First-principles data

triclinic Nb₅O₁₂TaZr₂ (P1, #1) by AM05 (remark: doubtful: it includes the strain energy of another functional's geometry) => ΔH_mix relative to ZrNb₃O₆ (R-3) and ZrTa₃O₆ (R-3) -2.006 meV atom⁻¹